Simulation summary

Formula	Space group	Method	Remark	Calculated offset of the absorption onset above the band gap [eV]	Photon energy hν at the 10 per micron onset of direct absorption [eV]	α_direct at λ = 589 nm [per μm]	η_max of an ideal 0.5 μm thick solar cell (direct transitions only) [%]
SrGeTe3	#14	r2SCAN+rVV10 shifted to the HSE06 gap	-	0.02	1.59	20	29.9
AgBi2CuSe4	Pmn21	r2SCAN+rVV10 shifted to the HSE06 gap	-	0.27	1.57	27	23.8
BaCu2GeSe4	I222	r2SCAN+rVV10 shifted to the HSE06 gap	-	0.97	2.69	1.4	17.9
K2Te2O7	Imma	r2SCAN shifted to the HSE06 gap	-	0.78	3.85	0.00	3.8
CuTlCl2F	#140	r2SCAN shifted to the HSE06 gap	-	0.49	2.82	0.00	8.2
In2KBr3	#139	r2SCAN+rVV10 shifted to the HSE06 gap	-	0.01	2.75	0.00	18.5
SnZnAsP	#9	r2SCAN shifted to the HSE06 gap	-	0.10	2.24	7.4	29.8
ScAgBaS3	#11	r2SCAN shifted to the HSE06 gap	-	0.82	3.35	0.29	10.5
SnAgLaSe3	#11	r2SCAN+rVV10 shifted to the HSE06 gap	-	0.41	2.54	2.2	17.0
FeZnCuLaO6	#7	r2SCAN+U shifted to the HSE06 gap	-	0.02	1.70	42	32.2
TeS2	#5	r2SCAN+rVV10 shifted to the HSE06 gap	-	0.37	2.39	0.00	14.2
Dy3NdK4Te8	#166	r2SCAN+rVV10 shifted to the HSE06 gap	4f levels left out	0.87	2.86	0.079	7.7
Ba6Sb2PN	#14	r2SCAN+rVV10 shifted to the HSE06 gap	-	0.44	2.28	5.7	21.2
SeICl	#1	r2SCAN+rVV10 shifted to the HSE06 gap	-	0.13	2.61	4.6	23.0
C13H15ClN2O4	#2	r2SCAN+rVV10 shifted to the HSE06 gap	-	0.05	2.61	0.00	10.4
CaNi2P4O14	#1	r2SCAN+U shifted to the HSE06 gap	-	0.01	1.14	14	32.9
ReAg3Br7	#8	r2SCAN+rVV10 shifted to the HSE06 gap	-	0.14	2.74	0.00	13.5
MnCa2N3	#15	r2SCAN shifted to the HSE06 gap	-	0.03	2.18	6.7	25.2
C12H8Hg2I4N6	#2	r2SCAN+rVV10 shifted to the HSE06 gap	-	0.10	3.62	1.9	19.0
C18H8O2S2	#14	r2SCAN+rVV10 shifted to the HSE06 gap	-	0.38	2.27	0.00	14.8
Ba2HfTiN4	P4mm	r2SCAN shifted to the HSE06 gap	-	0.02	2.91	4.8	22.6
In2Co4SrGe4	#121	r2SCAN shifted to the HSE06 gap	-	0.23	0.82	65	10.4
Ca2InGaTe5	Cmc21	r2SCAN+rVV10 shifted to the HSE06 gap	-	0.23	1.82	17	25.3
MnGeOTe	#11	r2SCAN shifted to the HSE06 gap	-	0.72	2.25	4.8	13.3
Mn3Cr3Ti2O16	P1	r2SCAN+U shifted to the HSE06 gap	-	0.09	2.65	0.00	16.5
NbRb2SBr5	#107	r2SCAN+rVV10 shifted to the HSE06 gap	-	0.50	3.14	0.00	8.6
C6H6I2N2O	#2	r2SCAN+rVV10 shifted to the HSE06 gap	-	0.16	3.18	0.00	3.2
Al2CaAs2	#166	r2SCAN shifted to the HSE06 gap	-	1.25	2.49	1.5	7.0
Sr4Fe3MoO12	P4/mmm	r2SCAN+U shifted to the HSE06 gap	-	0.24	1.55	15	24.5
Dy3NSe3	#62	r2SCAN shifted to the HSE06 gap	4f levels left out	0.37	2.98	0.065	13.5
Ga2CuAsS2	#119	r2SCAN shifted to the HSE06 gap	-	0.02	2.38	4.6	31.5
NiFe3Cr2P6O24	#1	r2SCAN+U shifted to the HSE06 gap	-	0.00	1.55	9.1	30.8